Computed values

Calculations on CsPtHg3 (Pm-3m) with r²SCAN yield a net magnetization of 0.00 μ_B/atom.

With r²SCAN, we obtain for K3Tl3Bi2 (Cmcm) a bulk modulus B of 15 GPa.

Calculations on SmFeAl4 (Pmma) with r²SCAN yield a modulus of rigidity of 67 GPa and an elastic modulus (E) of 161 GPa.

With r²SCAN+rVV10, we obtain for Cd4BeS5 (I-4) an enthalpy of formation of -0.86 eV atom⁻¹.

Calculations on Li2GeS3 (Cmc2_1) with r²SCAN's bands fitted to HSE06's (with spin-orbit coupling) yield an electronic band gap used (HSE06 hybrid functional, spin-orbit effects included) of 3.50 eV.

Calculations on ordered Mg0.25Cd0.75Te (I-42m) (temperature: 300, mass of: Cd, mass: 171.2) with Boltzmann equation in r²SCAN, with Cd's mass set to 171.2 yield a r2SCAN Boltzmann-transport lattice thermal conductivity κ_lat at 300 K, averaged over x, y and z, with the mass of one element artificially changed of 3.45 W/(m K), a r2SCAN Boltzmann-transport lattice thermal conductivity κl along the best-conducting direction at 300 K after mass substitution on one element of 3.51 W/(m K), a lattice thermal conductivity along the least conductive direction at 300 K (BTE, r2SCAN, one element's atomic mass modified) of 3.33 W/(m K), a κL,max/κL,min at 300 K (r²SCAN, BTE, mass of one element modified) of 1.06, an isotopically pure average lattice thermal conductivity at 300 K (r2SCAN, BTE, one element's mass changed) of 3.49 W/(m K) and an average phonon linewidth-to-frequency ratio at 300 K from the r2SCAN Boltzmann transport equation with the mass of one element modified of 2.00 %.

Calculations on Ni34Zr3O40 (I4/mmm) with r²SCAN+U yield a modulus of rigidity of 94 GPa and an elastic modulus (E) of 242 GPa.

Experimentally, MnCO3 (R-3c) has an ordered moment of 5 μB (calcite, for Mn). With r²SCAN+U, we obtain for rhodochrosite (MnCO3) (R-3c) a maximum local magnetic moment of 4.31 μB, a μ0M of 0.00 T and an E(lowest non-FM order) − E(FM) of -11 meV per magnetic atom.

Calculations on K2Sb4S7 (C2/c) with perturbation theory (r²SCAN) yield an ε_inf specified in the AMSET settings of 6.6.

Calculations on the (201) face of Ba2Ag3InSn4 (C2) with r²SCAN yield a surface energy per unit area of 0.61 J/m2.

With r²SCAN+rVV10, we obtain for the (0001) surface of La6MoO12 (R-3) a surface energy per unit area of 0.84 J/m2.

With r²SCAN+rVV10, we obtain for the (110) face of BiNbO4 (Pbcn) an ionization energy of 6.03 eV.

With r²SCAN, we obtain for Gd3AuO6 (P-1) a bulk modulus B of 145 GPa.

With r²SCAN+rVV10, we obtain for ordered Cd0.2Zn0.8Te (I-4m2) a κL along a at 300 K (BTE, r2SCAN) of 7.39 W/(m K), a component of the lattice thermal conductivity tensor along b at 300 K (DFT-r2SCAN, BTE) of 7.39 W/(m K), a c-axis phonon thermal conductivity κph at T = 300 K (Boltzmann transport equation, r²SCAN meta-GGA) of 4.61 W/(m K), a mean free path above which phonons carry half of the heat at 300 K (Boltzmann transport, r²SCAN) of 107.2 nm, a mean κ_lat at 300 K with no phonon–isotope scattering (r2SCAN phonon BTE) of 6.61 W/(m K) and a four-phonon (4ph) share of scattering among the phonons responsible for heat transport at 300 K from the Peierls–Boltzmann equation in r2SCAN of 23.4 %.

As measured, Ag2O3 (Fdd2) has a density of 7.084 g/cm³. With r²SCAN, we obtain for Ag2O3 (Fdd2) a mass density of 7.00 g cm⁻³, an energy relative to competing phases of 86 meV atom⁻¹ and a cohesion energy of 2.90 eV atom⁻¹.

Calculations on Sb2Te2S (R-3m) with r²SCAN+D4 yield a mass density of 5.84 g cm⁻³ and an energy relative to competing phases of 3 meV atom⁻¹.

With r²SCAN+rVV10, we obtain for RePd3 (C2/m) an atomic volume of 14.6 Å^3/atom.

Calculations on PrCr2Si2C (P4/mmm) with r²SCAN yield a bandwidth of hyperbolic dispersion of 0.00 eV, a metric chroma (C*) of 2, a L* of 74.7, an a* value of -2, a b* component in CIE L*a*b* color space of 0.0 and a minimum plasma energy over polarizations of 2.14 eV.

With r²SCAN+rVV10, we obtain for the (130) surface of Ga4Se (I4/m) a surface energy per unit area of 0.06 J/m2.

With r²SCAN+rVV10, we obtain for Ba7Tl3O2 (Cmmm) a mass density of 6.84 g cm⁻³, an energy relative to competing phases of 8 meV atom⁻¹, a cohesion energy of 3.63 eV atom⁻¹ and a total density of states (TDOS) at EF of 0.51 per eV per atom.

With linear response in r²SCAN, we obtain for Pb2La4I2Cl (P-3m1) an electron-phonon coupling constant λ of 0.35.

With HSE06, we obtain for ordered Mg0.5Cd0.5Se (Pna2_1) a calculated Eg (direct) of 2.59 eV.

Calculations on the (001) face of Mn6Co5Ge (Cmmm) with r²SCAN yield a surface energy per unit area of 1.92 J/m2.

With HSE06, we obtain for orthorhombic Cu2ZnGeS4 (temperature: 300) a κL,c (300 K, BTE, HSE06) of 8.11 W/(m K).